Computed values

surface-fluorinated β-Ga2O3(010), 11.6 F nm⁻², ligand transfer F* + CH3OH → OCH3* + HF, which hands OCH3 to a top Ga atom (originally bonded to 3 F and 2 O), lateral cell area of 1.37 nm² by RPBE//r²SCAN+rVV10 (remark: r2SCAN+rVV10 missed its lab check on barriers; the surface is metastable, as it has a lower form) → activation barrier (from the adsorbed state) 1.11 eV, transition-state energy (relative to the separated reactants) 0.18 eV, reverse barrier (from the adsorbed products) 0.72 eV, overall barrier (largest rise from any state to a later one, desorption included) 1.11 eV
4H-silicon carbide, complex of Si-site Ti and C-site N, 4H polytype, charge 0, spin 1/2, on the hexagonal site of C and the quasi-cubic site of Si, about Cs symmetry, nucleus: Si with 4 C at 1.83 to 1.90 Å, 3.11 Å from the atom with the most spin, mean of 2 alike by HSE06 → net spin on the atom (in its Voronoi cell) 0.008 electrons, net s spin on the atom (in its PAW sphere) 0.003 electrons, net p spin on the atom (in its PAW sphere) 0.004 electrons
La in place of Hf at the 180° domain wall on (010) in polar orthorhombic (Pca21) HfO2, with the tetragonal pattern reversed and the polar layers in register, which is locally Pbca, at -2% biaxial strain across the polar axis, charge -1, defect at (0, 0, 0) of the non-polar parent's cell, one defect per 52 Å² of wall, wall moving with oxygen crossing the cation plane by r²SCAN on r²SCAN+rVV10 geometries (remark: not checked against measurements; uncorrected for its images' field, which can attract the wall) → barrier for the wall to step through the defect (easier direction) 0.775 eV, barrier for the wall to step through the defect (harder direction) 0.882 eV, highest overall climb for the wall to pass the defect (easier direction) 0.921 eV, highest overall climb for the wall to pass the defect (harder direction) 0.987 eV
rutile GeO2 [P42/mnm], Cr on Ge's site, net spin 2 μB at charge 0 and 3 μB at charge -1 by r2SCAN → mass-weighted displacement ΔQ between the charge states (0/-1) 0.82 amu^½ Å, largest displacement of an atom between the charge states (0/-1) 0.06 Å
germanium-I, interstitial vanadium, at the measured lattice, charge +2, spin 3/2, about Td symmetry, nucleus: Ge with 4 Ge at 2.44 Å, 5.02 Å from the atom with the most spin, mean of 4 alike by PBEsol on HSE06 geometries → net spin on the atom (in its Voronoi cell) 0.014 electrons
a-In–Ga–Zn–O with cation ratio In:Ga:Zn = 3:1:1, O atom (bonded to 2 In and 1 Zn; 3.29 Å from the defect) at an O vacancy with one H 3.9 Å away (charge +1; as H on metal; the missing O was bonded to 1 In and 3 Zn; the metals nearest to the vacant site are Zn at 2.0 Å, Zn at 2.1 Å, Zn at 2.4 Å, In at 2.5 Å and In at 3.0 Å) by HSE06 on r²SCAN geometries (remark: such values missed their lab check; a learned potential made the glass) → quadrupole coupling C_Q of ¹⁷O 3.48 MHz
interstitial H in amorphous In-Si oxide (In:Si = 5:1), mean over sites by HISS (remark: a learned potential made the glass; not checked against measurements; in r2SCAN it would probably ionise first at some sites) → lowest single-hop barrier (charge -1, H moves among the metals) 0.81 eV
BN, recoiling N atom, hexagonal BN structure, bonded to 3 B, 192-atom cell at 0 K, at r2SCAN+rVV10's lattice, kicked along [1 -0.55 -0.45 -0.43], 45° from pointing at a bonded neighbour, on a line that passes 0.6 Å from the N atom 5.0 Å ahead by r²SCAN molecular dynamics (remark: not checked against measurements; from the kinematics of one head-on collision with a free atom) → minimum H ion energy to give the threshold recoil (for any lasting damage) 94.6 eV, minimum He ion energy to give the threshold recoil (for any lasting damage) 34.3 eV, minimum B ion energy to give the threshold recoil (for any lasting damage) 24.1 eV, minimum F ion energy to give the threshold recoil (for any lasting damage) 24.3 eV, minimum Ar ion energy to give the threshold recoil (for any lasting damage) 30.8 eV, minimum As ion energy to give the threshold recoil (for any lasting damage) 44.6 eV
bare monoclinic HfO2(001), F atom (bonded to Mo, and to Hf of the surface; one of 2 alike) of intact adsorbed MoF6, coverage 0.95 per nm² by HSE06 ΔSCF on r²SCAN+rVV10 geometries (remark: not checked against measurements; the surface is metastable, as it has a lower form; partly dissociated, with a bond stretched by over 18%; at best metastable, as a reacted form is lower; a bond of the surface opens) → core-level F 1s binding-energy shift (relative to F bonded to Mo in gaseous MoF6) -2.23 eV
gas-phase protolysis RuCp2 + CH3SH → Ru(CH3S)Cp + CpH by transition-state theory with Eckart tunneling on PBE0-D3(BJ)//ωB97X-D3(BJ) (remark: the same calculation in ωB97M-V missed its lab check on rates; part of the path wasn't followed, so the barrier may be higher) → log10 of the rate constant in cm³ molecule⁻¹ s⁻¹ (100 °C, high-pressure limit) -36.5, log10 of the rate constant in cm³ molecule⁻¹ s⁻¹ (200 °C, high-pressure limit) -30.6, log10 of the rate constant in cm³ molecule⁻¹ s⁻¹ (300 °C, high-pressure limit) -27.2, log10 of the rate constant in cm³ molecule⁻¹ s⁻¹ (400 °C, high-pressure limit) -25.1
O vacancy near the amorphous HfO2/amorphous Al2O3 interface, 5.0 Å deep in a-Al2O3 from interface 1, bonded to 3 Al, for EF at the valence band edge of a-HfO2 and O2 molecules as the reservoir by HISS (remark: one site in one model; not converged with the cell's size; not checked against measurements) → formation energy (charge 0) 7.24 eV
cobalt aluminide [Pm-3m, no. 221], (110)[001] shear test under a steady hydrostatic tensile preload of 2 GPa, otherwise free to deform, stress and strain zeroed after preloading by r2SCAN (remark: run without spin, though a magnetic state lies lower at the highest stress) → strain normal to the plane (at 1.4% shear strain) 0.0 %, strain normal to the plane (at 3.5% shear strain) 0.2 %, strain normal to the plane (at 7% shear strain) 0.7 %, strain normal to the plane (at 10.5% shear strain) 1.4 %, strain normal to the plane (at 14% shear strain) 2.4 %, strain normal to the plane (at 17.5% shear strain) 3.6 %
HfO2/SiO2 bilayer on (110) silicon, Si atom (bonded to 3 O at 1.63 to 1.71 Å; 1.5 Å from the defect's centre; 1.1 Å into the amorphous SiO2 from the SiO2/HfO2 interface nearest the channel's upper face) at an O vacancy (charge 0; 0.6 Å into the amorphous SiO2 from the SiO2/HfO2 interface nearest the channel's upper face) in a stack by r²SCAN ΔSCF on HSE06 geometries (remark: atoms' shifts narrowly missed their lab check; one small model of the interface; the frozen core made Si's shifts 12% too large in test molecules) → core-level Si 2p binding-energy shift (relative to the same atom without the defect) -1.54 eV
c-silicon, complex of a substitutional S dopant and a substitutional As dopant, charge 0, spin 1/2, about Cs symmetry, nucleus: Si with 4 Si at 2.36 to 2.37 Å, 5.88 Å from the atom with the most spin, mean of 2 alike by r²SCAN on HSE06 geometries (remark: the cell is far too small for this state) → net spin on the atom (in its Voronoi cell) 0.009 electrons
gas-phase ion-pair formation e⁻ + LaCl2(OiPr) → LaCl(OiPr)⁺ + Cl⁻ + e⁻ by CCSD(T)//ωB97X-D3(BJ) (remark: not checked against measurements) → thermochemical threshold energy at 0 K 6.96 eV
HfZrO4 [Pc], La on Zr's site next to W on Hf's site, polar orthorhombic phase, Hf and Zr in alternate (001) planes, charge -2, spin 3/2, about C1 symmetry, nucleus: O with 1 Hf at 2.03 Å and 2 Zr at 2.04 to 2.15 Å, 2.85 Å from the atom with the most spin by HSE06 (remark: the sign means little, as η is near 1) → quadrupole coupling eQVzz/h of ¹⁷O 0.87 MHz, field-gradient asymmetry η 0.98